Task: estimate the DFT (r2SCAN) result for Ta₄NbMo₂ (space group #65).
Answer: mean Mo–neighbor distance (4 nearest neighbors) 2.579 Å